Computed values

a 6-atom Al cluster on bare β-Si3N4(0001), lowest form found, unreacted with the surface / HSE06+D3(BJ)//r2SCAN+rVV10 (remark: the same calculation in r2SCAN+rVV10 missed its lab check; the surface is metastable, as it has a lower form; the flat form isn't level) / binding energy per atom against free atoms (positive if bound) 4.60 eV / energy to split into adsorbed clusters of 4 and 2 atoms 0.59 eV
a 6-atom Nb cluster on monolayer h-BN, lowest form found, unreacted with the surface / rev-vdW-DF2 (remark: the same calculation in r2SCAN+rVV10 missed its lab check; the program warned about an electronic state) / binding energy per atom against free atoms (positive if bound) 4.72 eV